DFT results

When an ordered alloy with Li on 1 of 16 W sites in W (Im-3m) (neutral W15Li cell of symmetry Pm-3m, in tension along [100], other stresses relaxed) is calculated with RPBE, the tensile stress (true) at 15% extension is 24.1 GPa, the tensile stress (true) at 16.2% extension is 23.8 GPa and the tensile stress (true) at 17.5% extension is 23.0 GPa.

When Mo2C (#60) (uniaxial tension along [001] in the ζ-Fe2N-type cell (a < c < b), remaining stress components fully relaxed) is calculated with RPBE, the tensile stress (true) at 1% extension is 3.61 GPa, the tensile stress (true) at 2.5% extension is 8.72 GPa, the tensile stress (true) at 5% extension is 16.3 GPa, the tensile stress (true) at 7.5% extension is 22.7 GPa, the tensile stress (true) at 10% extension is 27.6 GPa and the tensile stress (true) at 12.5% extension is 31.0 GPa.

When SiC (#216) (tensile axis ∥ [221], all other σ_ij = 0) is calculated with r²SCAN, the tensile stress (true) at 1% extension is 5.21 GPa, the tensile stress (true) at 2.5% extension is 12.5 GPa, the tensile stress (true) at 5% extension is 23.4 GPa, the tensile stress (true) at 7.5% extension is 32.6 GPa, the tensile stress (true) at 10% extension is 40.0 GPa and the tensile stress (true) at 12.5% extension is 45.6 GPa.

When AlAs (#216) (uniaxial tension along [100] superimposed on a constant hydrostatic pressure of 4 GPa, other stress components relaxed, stress and strain relative to the hydrostatic state) is calculated with GGA-PBEsol, the tensile stress (true) at 15% extension is 14.1 GPa, the tensile stress (true) at 17.5% extension is 16.7 GPa, the tensile stress (true) at 20% extension is 19.3 GPa, the tensile stress (true) at 22.5% extension is 21.5 GPa and the tensile stress (true) at 25% extension is 23.3 GPa.

We ran RPBE on Ga2O3 (#167) (corundum phase, under uniaxial tensile stress in the [10-10] direction) and found that its tensile stress (true) at 10% extension is 10.9 GPa.

When SiO2 (#136) (rutile-type structure, uniaxial tension along [001], other stresses relaxed) is calculated with RPBE (remark: past the first instability in r2SCAN), the tensile stress (true) at 17.5% extension is 51.8 GPa, the tensile stress (true) at 20% extension is 53.7 GPa, the tensile stress (true) at 22.5% extension is 54.6 GPa, the tensile stress (true) at 25% extension is 54.8 GPa, the tensile stress (true) at 27.5% extension is 54.0 GPa and the tensile stress (true) at 30% extension is 52.8 GPa.

When an ordered alloy with hafnium at a site fraction x = 1/16 on the molybdenum sublattice of Mo (#229) (Mo15Hf cell in Pm-3m, no net charge, uniaxial-stress tension in [100], other stress components zero) is calculated with RPBE, the tensile stress (true) at 12.5% extension is 25.2 GPa, the tensile stress (true) at 15% extension is 24.8 GPa and the tensile stress (true) at 17.5% extension is 23.4 GPa.

We ran r²SCAN on Re (#194) (tensile axis ∥ [2-1-10], all other σ_ij = 0) (remark: in r2SCAN the structure is unstable, or nearly so, even before it's strained; the structure may change to another form before the highest stress) and found that its tensile stress (true) at 15.6% extension is 20.7 GPa, its tensile stress (true) at 16.2% extension is 20.2 GPa and its tensile stress (true) at 17.5% extension is 18.6 GPa.

When ZnS (#216) (tensile axis ∥ [111], all other σ_ij = 0) is calculated with RPBE, the tensile stress (true) at 1% extension is 1.05 GPa, the tensile stress (true) at 2.5% extension is 2.59 GPa, the tensile stress (true) at 5% extension is 4.99 GPa, the tensile stress (true) at 7.5% extension is 7.04 GPa, the tensile stress (true) at 10% extension is 8.44 GPa and the tensile stress (true) at 11.2% extension is 8.62 GPa.

We ran r²SCAN on NbN (#225) (uniaxial strain ε_zz, z ⊥ (111), ε_xx = ε_yy = ε_xy = 0) (remark: in r2SCAN the structure is unstable, or nearly so, even before it's strained) and found that its tensile stress (true) at 54% extension is 85.3 GPa, its tensile stress (true) at 57% extension is 84.5 GPa and its tensile stress (true) at 60% extension is 83.2 GPa.

We ran GGA-PBEsol on InAs (#216) (uniaxial tension along [100] superimposed on a constant hydrostatic pressure of 8 GPa, other stress components relaxed, stress and strain relative to the hydrostatic state) and found that its tensile stress (true) at 1% extension is 0.45 GPa, its tensile stress (true) at 2.5% extension is 1.18 GPa, its tensile stress (true) at 5% extension is 2.53 GPa, its tensile stress (true) at 7.5% extension is 4.10 GPa, its tensile stress (true) at 10% extension is 5.80 GPa and its tensile stress (true) at 12.5% extension is 7.63 GPa.

When an ordered alloy with sulfur at a site fraction x = 1/8 on the phosphorus sublattice of InP (#216) (F-43m In8P7S cell, zero net charge, [111] tensile loading, transverse and shear stresses relaxed) is calculated with GGA-PBEsol, the tensile stress (true) at 1% extension is 0.71 GPa, the tensile stress (true) at 2.5% extension is 1.86 GPa, the tensile stress (true) at 5% extension is 3.89 GPa, the tensile stress (true) at 7.5% extension is 5.89 GPa, the tensile stress (true) at 10% extension is 7.69 GPa and the tensile stress (true) at 12.5% extension is 9.20 GPa.